With r2SCAN on HSE06 geometries, we obtain for a C–C defect pair (CO–CO) in monoclinic HfO2 [P2_1/c] (charge -1, spin 1/2, on the O site with 4 Hf at a mean 2.20 Å and the O site with 3 Hf at a mean 2.08 Å, about C1 symmetry, nucleus: Hf with 6 O at 2.07 to 2.27 Å and 1 C at 2.35 Å, 3.7 Å from the atom with the most spin) (remark: hardly checked against measurements for such a metal; the orbital term is left out, and may be large; the isotropic part lacks core polarization) an isotropic hyperfine coupling constant of ¹⁷⁷Hf of 17.6 MHz and a ¹⁷⁷Hf anisotropic hyperfine parameter b (A∥ = a + 2b) of 4.06 MHz.